Simulation summary

r²SCAN predicts that AgHg₂InSe₃S (space group Cm) has a density of 6.647 g/cm³, a mean distance to the nearest neighbour of 2.586 Å, a lattice constant a of 15.66 Å, a lattice constant b of 4.305 Å, a lattice constant c of 7.383 Å and a β of the conventional cell of 116.3 °. HSE06 gives CaAuAgSiGe (space group C222₁) a formation energy of -0.4 eV/atom.